Simulation summary

GaPO4 (space group Pnma), on the lattice of InPO4 by DFT-LDA => average electron effective mass 0.41 m_e